low-density a-InGaZnO₄ (ρ = 5.53 g/cm³), In atom (bonded to 5 O; to 6 O without the defect; 2.32 Å from the defect) at an O vacancy (charge +2; the missing O was bonded to 2 In, 1 Ga and 1 Zn; nearest metals Ga at 2.2 Å, In at 2.3 Å, In at 2.6 Å, Zn at 3.7 Å and Zn at 3.7 Å) by LAK on r2SCAN geometries (remark: such values missed their lab check, which had only other elements; a learned potential made the glass; includes a lasting rearrangement of the glass) → quadrupole coupling constant C_Q of ¹¹⁵In 118 MHz
In-Ga-Zn oxide (amorphous, 4:1:1 metal atomic ratio), In atom (bonded to 6 O; 2.74 Å from the defect) at interstitial H (charge +1; as a hydroxyl; nearest metals Zn at 2.2 Å, Zn at 2.3 Å, In at 2.7 Å, In at 2.7 Å and In at 2.8 Å) by DFT (r2SCAN) (remark: such values missed their lab check, which had only other elements; a learned potential made the glass; includes a lasting rearrangement of the glass) → quadrupole coupling constant C_Q of ¹¹⁵In -198 MHz, η_Q 0.58
In-Ga-Zn oxide (amorphous, 2:1:1 metal atomic ratio), In atom (bonded to 5 O at 2.07 to 2.31 Å), defect-free, quenched sample 2 by DFT (r2SCAN) (remark: such values missed their lab check, which had only other elements; a learned potential made the glass) → quadrupole coupling constant C_Q of ¹¹⁵In 214 MHz, η_Q 0.45
amorphous In-Zn-O with In:Zn = 1:1, In atom (bonded to 6 O at 2.06 to 2.58 Å), defect-free, quenched sample 3 by DFT (r2SCAN) (remark: such values missed their lab check, which had only other elements; a learned potential made the glass; the sign means little, as η is near 1) → quadrupole coupling constant C_Q of ¹¹⁵In 266 MHz, η_Q 0.93
In₂O₃ in the amorphous phase, In atom (bonded to 5 O; 3.79 Å from the defect) at an O vacancy holding two H (charge 0; as two H on metals; the missing O was bonded to 4 In; nearest metals In at 2.1 Å, In at 2.4 Å, In at 2.7 Å, In at 2.8 Å and In at 3.5 Å) by HSE06 on r2SCAN geometries (remark: such values missed their lab check, which had only other elements; a learned potential made the glass; includes a lasting rearrangement of the glass) → quadrupole coupling constant C_Q of ¹¹⁵In 179 MHz
In-Ga-Zn oxide (amorphous, 5:1:3 metal atomic ratio), In atom (bonded to 6 O; 3.40 Å from the defect) at an O vacancy holding two H (charge 0; as two H on metals; the missing O was bonded to 2 In and 1 Zn; nearest metals In at 2.1 Å, In at 2.1 Å, Zn at 2.2 Å, In at 3.2 Å and Zn at 3.2 Å) by HSE06 on r2SCAN geometries (remark: such values missed their lab check, which had only other elements; a learned potential made the glass; the sign means little, as η is near 1) → quadrupole coupling constant C_Q of ¹¹⁵In -152 MHz
In-Ga-Zn oxide (amorphous, 3:1:2 metal atomic ratio), In atom (bonded to 6 O at 2.08 to 2.43 Å), defect-free, quenched sample 7 by DFT (r2SCAN) (remark: such values missed their lab check, which had only other elements; a learned potential made the glass) → quadrupole coupling constant C_Q of ¹¹⁵In 250 MHz, η_Q 0.65
amorphous In-Ga-Zn oxide (In:Ga:Zn = 4:2:3), In atom (bonded to 4 O at 2.03 to 2.07 Å), defect-free, quenched sample 6 by LAK on r2SCAN geometries (remark: such values missed their lab check, which had only other elements; a learned potential made the glass) → quadrupole coupling constant C_Q of ¹¹⁵In 51 MHz